Relaxed structures from a DFT study of pyridine adsorbed on bare ZrN(100)

They can include metastable forms and reference structures, such as a clean host or a free molecule. Learned potentials proposed many of the starting structures, and made any amorphous part.

A slab (C5H5N53Zr52), relaxed in r2SCAN+rVV10 with the first 52 atoms held:
115
Lattice="11.6696 0 0 0 11.6696 0 0 0 28" pbc="T T F"
N 0 0 5
Zr 2.244 0.449 5
N 4.488 0.898 5
Zr 6.732 1.347 5
N 8.977 1.795 5
Zr 11.221 2.244 5
N 1.795 2.693 5
Zr 4.04 3.142 5
N 6.284 3.591 5
Zr 8.528 4.04 5
N 10.772 4.488 5
Zr 1.347 4.937 5
N 3.591 5.386 5
Zr 5.835 5.835 5
N 8.079 6.284 5
Zr 10.323 6.732 5
N 0.898 7.181 5
Zr 3.142 7.63 5
N 5.386 8.079 5
Zr 7.63 8.528 5
N 9.874 8.977 5
Zr 0.449 9.425 5
N 2.693 9.874 5
Zr 4.937 10.323 5
N 7.181 10.772 5
Zr 9.425 11.221 5
Zr 0 0 7.289
N 2.244 0.449 7.289
Zr 4.488 0.898 7.289
N 6.732 1.347 7.289
Zr 8.977 1.795 7.289
N 11.221 2.244 7.289
Zr 1.795 2.693 7.289
N 4.04 3.142 7.289
Zr 6.284 3.591 7.289
N 8.528 4.04 7.289
Zr 10.772 4.488 7.289
N 1.347 4.937 7.289
Zr 3.591 5.386 7.289
N 5.835 5.835 7.289
Zr 8.079 6.284 7.289
N 10.323 6.732 7.289
Zr 0.898 7.181 7.289
N 3.142 7.63 7.289
Zr 5.386 8.079 7.289
N 7.63 8.528 7.289
Zr 9.874 8.977 7.289
N 0.449 9.425 7.289
Zr 2.693 9.874 7.289
N 4.937 10.323 7.289
Zr 7.181 10.772 7.289
N 9.425 11.221 7.289
Zr 2.24 0.448 9.583
N 4.488 0.897 9.604
Zr 6.736 1.347 9.583
N 8.976 1.804 9.612
Zr 11.216 2.251 9.586
N 1.791 2.703 9.613
Zr 4.039 3.144 9.583
N 6.291 3.594 9.613
Zr 8.534 4.063 9.587
N 10.773 4.497 9.638
Zr 1.332 4.955 9.585
N 3.59 5.388 9.619
Zr 5.849 5.839 9.579
Zr 10.327 6.733 9.552
N 0.89 7.181 9.632
Zr 3.125 7.625 9.581
N 5.387 8.077 9.617
Zr 7.646 8.51 9.587
N 9.873 8.968 9.638
Zr 0.443 9.403 9.586
N 2.686 9.872 9.612
Zr 4.937 10.32 9.583
N 7.186 10.761 9.613
Zr 9.43 11.214 9.586
N 0.001 11.661 9.612
N 8.088 6.284 9.652
N 10.341 6.736 11.687
Zr 11.667 0.009 11.772
Zr 4.487 0.897 11.771
Zr 8.98 1.788 11.772
Zr 1.797 2.687 11.773
Zr 6.279 3.583 11.774
Zr 3.589 5.383 11.775
Zr 5.383 8.083 11.773
Zr 2.694 9.88 11.775
Zr 7.179 10.777 11.773
N 2.244 0.447 11.918
N 6.732 1.348 11.918
N 11.218 2.253 11.931
N 4.038 3.141 11.918
N 8.512 4.029 11.874
Zr 10.775 4.502 11.87
N 1.364 4.934 11.879
N 5.837 5.835 11.903
N 3.132 7.629 11.913
N 7.611 8.529 11.876
Zr 9.882 8.965 11.87
N 0.462 9.437 11.877
N 4.937 10.323 11.917
N 9.426 11.211 11.93
Zr 8.081 6.284 11.992
Zr 0.887 7.179 11.984
N 8.876 6.445 14.051
C 0.105 7.024 14.244
C 9.835 5.448 14.319
C 9.378 7.733 14.32
C 11.179 5.673 14.418
C 10.705 8.042 14.42
H 9.428 4.465 14.546
H 8.625 8.484 14.549
H 0.139 4.857 14.77
H 10.972 9.036 14.772
H 0.948 7.193 14.923

A slab (C5H5N53Zr52), relaxed in r2SCAN+rVV10 with the first 52 atoms held:
115
Lattice="11.6696 0 0 0 11.6696 0 0 0 28" pbc="T T F"
N 0 0 5
Zr 2.244 0.449 5
N 4.488 0.898 5
Zr 6.732 1.347 5
N 8.977 1.795 5
Zr 11.221 2.244 5
N 1.795 2.693 5
Zr 4.04 3.142 5
N 6.284 3.591 5
Zr 8.528 4.04 5
N 10.772 4.488 5
Zr 1.347 4.937 5
N 3.591 5.386 5
Zr 5.835 5.835 5
N 8.079 6.284 5
Zr 10.323 6.732 5
N 0.898 7.181 5
Zr 3.142 7.63 5
N 5.386 8.079 5
Zr 7.63 8.528 5
N 9.874 8.977 5
Zr 0.449 9.425 5
N 2.693 9.874 5
Zr 4.937 10.323 5
N 7.181 10.772 5
Zr 9.425 11.221 5
Zr 0 0 7.289
N 2.244 0.449 7.289
Zr 4.488 0.898 7.289
N 6.732 1.347 7.289
Zr 8.977 1.795 7.289
N 11.221 2.244 7.289
Zr 1.795 2.693 7.289
N 4.04 3.142 7.289
Zr 6.284 3.591 7.289
N 8.528 4.04 7.289
Zr 10.772 4.488 7.289
N 1.347 4.937 7.289
Zr 3.591 5.386 7.289
N 5.835 5.835 7.289
Zr 8.079 6.284 7.289
N 10.323 6.732 7.289
Zr 0.898 7.181 7.289
N 3.142 7.63 7.289
Zr 5.386 8.079 7.289
N 7.63 8.528 7.289
Zr 9.874 8.977 7.289
N 0.449 9.425 7.289
Zr 2.693 9.874 7.289
N 4.937 10.323 7.289
Zr 7.181 10.772 7.289
N 9.425 11.221 7.289
Zr 2.245 0.445 9.583
N 4.491 0.89 9.612
Zr 6.738 1.329 9.581
N 8.975 1.794 9.619
Zr 11.219 2.243 9.583
N 1.796 2.692 9.604
Zr 4.043 3.142 9.583
N 6.286 3.592 9.617
Zr 8.524 4.054 9.578
N 10.769 4.496 9.613
Zr 1.347 4.941 9.583
N 3.602 5.39 9.613
Zr 5.853 5.851 9.587
Zr 10.301 6.739 9.587
N 0.889 7.181 9.611
Zr 3.149 7.635 9.586
N 5.395 8.078 9.638
Zr 7.63 8.531 9.552
N 9.866 8.977 9.638
Zr 0.442 9.42 9.586
N 2.701 9.875 9.612
Zr 4.96 10.317 9.586
N 7.182 10.764 9.632
Zr 9.408 11.206 9.585
N 11.659 11.665 9.613
N 8.079 6.293 9.652
N 7.628 8.546 11.687
Zr 0.007 0.001 11.773
Zr 4.484 0.898 11.775
Zr 8.98 1.794 11.775
Zr 1.797 2.692 11.771
Zr 6.28 3.588 11.773
Zr 10.78 4.484 11.774
Zr 3.586 5.383 11.773
Zr 0.906 7.184 11.772
Zr 2.685 9.871 11.773
N 2.247 0.448 11.918
N 6.735 1.336 11.913
N 11.222 2.243 11.918
N 4.04 3.142 11.918
N 8.528 4.041 11.903
N 1.345 4.936 11.918
N 5.834 5.815 11.876
N 10.334 6.717 11.873
N 3.152 7.631 11.931
Zr 5.398 8.087 11.87
Zr 9.861 8.979 11.87
N 0.44 9.422 11.931
N 4.927 10.336 11.878
N 9.43 11.238 11.878
Zr 8.078 6.285 11.992
Zr 7.184 10.761 11.985
N 7.915 7.077 14.052
C 7.356 9.98 14.243
C 6.629 7.588 14.319
C 8.918 8.028 14.319
C 6.33 8.918 14.42
C 8.704 9.374 14.416
H 5.874 6.84 14.549
H 9.898 7.614 14.545
H 5.338 9.193 14.772
H 9.524 9.996 14.769
H 7.195 10.823 14.925

A slab (C5H5N53Zr52), relaxed in r2SCAN+rVV10 with the first 52 atoms held:
115
Lattice="11.6696 0 0 0 11.6696 0 0 0 28" pbc="T T F"
N 0 0 5
Zr 2.244 0.449 5
N 4.488 0.898 5
Zr 6.732 1.347 5
N 8.977 1.795 5
Zr 11.221 2.244 5
N 1.795 2.693 5
Zr 4.04 3.142 5
N 6.284 3.591 5
Zr 8.528 4.04 5
N 10.772 4.488 5
Zr 1.347 4.937 5
N 3.591 5.386 5
Zr 5.835 5.835 5
N 8.079 6.284 5
Zr 10.323 6.732 5
N 0.898 7.181 5
Zr 3.142 7.63 5
N 5.386 8.079 5
Zr 7.63 8.528 5
N 9.874 8.977 5
Zr 0.449 9.425 5
N 2.693 9.874 5
Zr 4.937 10.323 5
N 7.181 10.772 5
Zr 9.425 11.221 5
Zr 0 0 7.289
N 2.244 0.449 7.289
Zr 4.488 0.898 7.289
N 6.732 1.347 7.289
Zr 8.977 1.795 7.289
N 11.221 2.244 7.289
Zr 1.795 2.693 7.289
N 4.04 3.142 7.289
Zr 6.284 3.591 7.289
N 8.528 4.04 7.289
Zr 10.772 4.488 7.289
N 1.347 4.937 7.289
Zr 3.591 5.386 7.289
N 5.835 5.835 7.289
Zr 8.079 6.284 7.289
N 10.323 6.732 7.289
Zr 0.898 7.181 7.289
N 3.142 7.63 7.289
Zr 5.386 8.079 7.289
N 7.63 8.528 7.289
Zr 9.874 8.977 7.289
N 0.449 9.425 7.289
Zr 2.693 9.874 7.289
N 4.937 10.323 7.289
Zr 7.181 10.772 7.289
N 9.425 11.221 7.289
Zr 2.245 0.446 9.583
N 4.492 0.887 9.613
Zr 6.737 1.339 9.586
N 8.977 1.786 9.612
Zr 11.217 2.244 9.583
N 1.796 2.693 9.604
Zr 4.043 3.143 9.583
N 6.283 3.599 9.612
Zr 8.523 4.046 9.586
N 10.768 4.5 9.613
Zr 1.347 4.94 9.583
N 3.598 5.388 9.612
Zr 5.841 5.858 9.586
N 8.08 6.293 9.638
Zr 10.307 6.75 9.587
N 0.896 7.184 9.617
Zr 3.159 7.635 9.581
N 5.393 8.079 9.632
Zr 7.627 8.527 9.552
Zr 0.434 9.421 9.578
N 2.694 9.873 9.619
Zr 4.952 10.305 9.585
N 7.181 10.763 9.638
Zr 9.419 11.198 9.587
N 11.662 11.667 9.613
N 9.865 8.976 9.652
N 7.612 8.524 11.687
Zr 0.004 0.007 11.775
Zr 4.487 0.904 11.773
Zr 8.974 1.803 11.772
Zr 1.796 2.694 11.771
Zr 6.287 3.582 11.772
Zr 10.774 4.483 11.773
Zr 3.59 5.38 11.775
Zr 0.9 7.178 11.773
Zr 2.695 9.877 11.775
N 2.245 0.449 11.918
N 6.735 1.337 11.931
N 11.222 2.243 11.918
N 4.04 3.144 11.918
N 8.527 4.049 11.93
N 1.347 4.937 11.917
N 5.822 5.823 11.877
Zr 8.072 6.295 11.87
N 10.343 6.731 11.876
N 3.152 7.632 11.913
N 0.447 9.425 11.903
N 4.92 10.326 11.879
Zr 7.178 10.758 11.87
N 9.441 11.231 11.874
Zr 5.397 8.08 11.985
Zr 9.871 8.977 11.993
N 9.075 8.82 14.051
C 6.18 8.226 14.243
C 8.58 7.529 14.32
C 8.112 9.812 14.318
C 7.255 7.214 14.418
C 6.769 9.58 14.418
H 9.337 6.782 14.548
H 8.514 10.797 14.546
H 6.993 6.218 14.772
H 6.136 10.392 14.77
H 5.338 8.054 14.923

A slab (C5H5N53Zr52), relaxed in rev-vdW-DF2 with the first 52 atoms held:
115
Lattice="11.6754 0 0 0 11.6754 0 0 0 28.014" pbc="T T F"
N 0 0 5.003
Zr 2.245 0.449 5.003
N 4.49 0.898 5.003
Zr 6.735 1.348 5.003
N 8.982 1.796 5.003
Zr 11.227 2.245 5.003
N 1.796 2.694 5.003
Zr 4.042 3.144 5.003
N 6.287 3.593 5.003
Zr 8.532 4.042 5.003
N 10.777 4.49 5.003
Zr 1.348 4.939 5.003
N 3.593 5.389 5.003
Zr 5.838 5.838 5.003
N 8.083 6.287 5.003
Zr 10.328 6.735 5.003
N 0.898 7.185 5.003
Zr 3.144 7.634 5.003
N 5.389 8.083 5.003
Zr 7.634 8.532 5.003
N 9.879 8.982 5.003
Zr 0.449 9.43 5.003
N 2.694 9.879 5.003
Zr 4.939 10.328 5.003
N 7.185 10.777 5.003
Zr 9.43 11.227 5.003
Zr 0 0 7.293
N 2.245 0.449 7.293
Zr 4.49 0.898 7.293
N 6.735 1.348 7.293
Zr 8.982 1.796 7.293
N 11.227 2.245 7.293
Zr 1.796 2.694 7.293
N 4.042 3.144 7.293
Zr 6.287 3.593 7.293
N 8.532 4.042 7.293
Zr 10.777 4.49 7.293
N 1.348 4.939 7.293
Zr 3.593 5.389 7.293
N 5.838 5.838 7.293
Zr 8.083 6.287 7.293
N 10.328 6.735 7.293
Zr 0.898 7.185 7.293
N 3.144 7.634 7.293
Zr 5.389 8.083 7.293
N 7.634 8.532 7.293
Zr 9.879 8.982 7.293
N 0.449 9.43 7.293
Zr 2.694 9.879 7.293
N 4.939 10.328 7.293
Zr 7.185 10.777 7.293
N 9.43 11.227 7.293
Zr 2.241 0.447 9.584
N 4.49 0.898 9.611
Zr 6.739 1.348 9.584
N 8.981 1.803 9.617
Zr 11.221 2.254 9.588
N 1.792 2.703 9.618
Zr 4.04 3.146 9.584
N 6.292 3.595 9.618
Zr 8.538 4.064 9.591
N 10.777 4.499 9.636
Zr 1.332 4.957 9.589
N 3.591 5.39 9.623
Zr 5.852 5.842 9.582
N 8.092 6.287 9.65
Zr 10.331 6.736 9.556
N 0.891 7.185 9.631
Zr 3.125 7.629 9.584
N 5.389 8.081 9.621
Zr 7.649 8.514 9.591
N 9.878 8.972 9.636
Zr 0.443 9.407 9.59
N 2.688 9.877 9.617
Zr 4.94 10.325 9.584
N 7.188 10.768 9.618
Zr 9.434 11.218 9.588
N 0 11.669 9.618
N 10.349 6.74 11.696
Zr 11.672 0.006 11.779
Zr 4.489 0.897 11.778
Zr 8.983 1.79 11.779
Zr 1.796 2.69 11.779
Zr 6.282 3.586 11.78
Zr 3.59 5.387 11.781
Zr 5.385 8.086 11.779
Zr 2.694 9.882 11.782
Zr 7.183 10.781 11.779
N 2.244 0.447 11.917
N 6.734 1.348 11.916
N 11.223 2.252 11.93
N 4.039 3.142 11.917
N 8.516 4.029 11.88
Zr 10.779 4.505 11.868
N 1.363 4.935 11.886
N 5.835 5.837 11.908
N 3.134 7.633 11.915
N 7.613 8.535 11.882
Zr 9.886 8.968 11.87
N 0.46 9.443 11.884
N 4.938 10.329 11.916
N 9.429 11.219 11.93
Zr 8.081 6.286 11.989
Zr 0.885 7.183 11.978
N 8.891 6.44 14.042
C 9.856 5.444 14.316
C 0.109 7.043 14.256
C 9.378 7.738 14.321
C 11.204 5.684 14.425
C 10.709 8.056 14.427
H 9.451 4.454 14.551
H 8.612 8.484 14.556
H 0.169 4.87 14.781
H 10.971 9.057 14.788
H 0.968 7.221 14.923

A slab (C5H5N53Zr52), relaxed in vdW-DF2 with the first 52 atoms held:
115
Lattice="11.9497 0 0 0 11.9497 0 0 0 28.672" pbc="T T F"
N 0 0 5.12
Zr 2.298 0.46 5.12
N 4.596 0.92 5.12
Zr 6.894 1.379 5.12
N 9.192 1.838 5.12
Zr 11.49 2.298 5.12
N 1.838 2.758 5.12
Zr 4.137 3.217 5.12
N 6.435 3.677 5.12
Zr 8.733 4.137 5.12
N 11.03 4.596 5.12
Zr 1.379 5.056 5.12
N 3.677 5.515 5.12
Zr 5.975 5.975 5.12
N 8.273 6.435 5.12
Zr 10.571 6.894 5.12
N 0.92 7.353 5.12
Zr 3.217 7.813 5.12
N 5.515 8.273 5.12
Zr 7.813 8.733 5.12
N 10.111 9.192 5.12
Zr 0.46 9.651 5.12
N 2.758 10.111 5.12
Zr 5.056 10.571 5.12
N 7.353 11.03 5.12
Zr 9.651 11.49 5.12
Zr 0 0 7.464
N 2.298 0.46 7.464
Zr 4.596 0.92 7.464
N 6.894 1.379 7.464
Zr 9.192 1.838 7.464
N 11.49 2.298 7.464
Zr 1.838 2.758 7.464
N 4.137 3.217 7.464
Zr 6.435 3.677 7.464
N 8.733 4.137 7.464
Zr 11.03 4.596 7.464
N 1.379 5.056 7.464
Zr 3.677 5.515 7.464
N 5.975 5.975 7.464
Zr 8.273 6.435 7.464
N 10.571 6.894 7.464
Zr 0.92 7.353 7.464
N 3.217 7.813 7.464
Zr 5.515 8.273 7.464
N 7.813 8.733 7.464
Zr 10.111 9.192 7.464
N 0.46 9.651 7.464
Zr 2.758 10.111 7.464
N 5.056 10.571 7.464
Zr 7.353 11.03 7.464
N 9.651 11.49 7.464
Zr 2.295 0.457 9.813
Zr 6.897 1.381 9.813
Zr 11.485 2.307 9.816
Zr 4.135 3.22 9.814
Zr 8.737 4.168 9.822
Zr 1.363 5.08 9.819
Zr 5.993 5.981 9.813
Zr 10.576 6.895 9.792
Zr 3.194 7.807 9.815
Zr 7.831 8.708 9.822
Zr 0.455 9.622 9.82
Zr 5.056 10.568 9.814
Zr 9.656 11.482 9.816
N 4.595 0.919 9.852
N 9.191 1.849 9.861
N 1.834 2.769 9.862
N 6.441 3.681 9.864
N 11.03 4.604 9.871
N 3.676 5.517 9.871
N 8.28 6.436 9.891
N 0.915 7.354 9.863
N 5.515 8.271 9.871
N 10.11 9.184 9.871
N 2.75 10.107 9.862
N 7.358 11.018 9.862
N 0.001 11.941 9.862
N 10.601 6.9 11.957
Zr 11.946 0.013 12.07
Zr 4.594 0.918 12.071
Zr 9.196 1.828 12.07
Zr 1.841 2.75 12.07
Zr 6.43 3.67 12.074
N 8.719 4.133 12.149
Zr 11.037 4.6 12.143
Zr 3.673 5.514 12.075
Zr 5.513 8.277 12.072
Zr 10.119 9.192 12.143
Zr 2.756 10.115 12.075
Zr 7.35 11.037 12.07
N 2.298 0.458 12.185
N 6.892 1.38 12.184
N 11.487 2.307 12.202
N 4.137 3.216 12.185
N 1.393 5.059 12.158
N 5.979 5.975 12.181
N 3.199 7.811 12.189
N 7.796 8.729 12.152
N 0.469 9.656 12.154
N 5.052 10.572 12.184
N 9.651 11.482 12.201
Zr 8.273 6.437 12.315
Zr 0.9 7.348 12.309
N 9.124 6.616 14.388
C 0.079 7.184 14.629
C 10.077 5.599 14.698
C 9.625 7.918 14.697
C 11.425 5.824 14.82
C 10.959 8.216 14.821
H 9.654 4.628 14.933
H 8.868 8.66 14.933
H 0.102 5.016 15.189
H 11.236 9.2 15.189
H 0.933 7.349 15.293
